Computed values

* Cs2PbSnBr4Cl2 (space group I4/mmm): r²SCAN (remark: doubtful: the cell and its end members may not have kept one structure) energy of mixing from Cs2PbSnBr6 and Cs2PbSnCl6 in the Fm-3m structure 1.410 meV/atom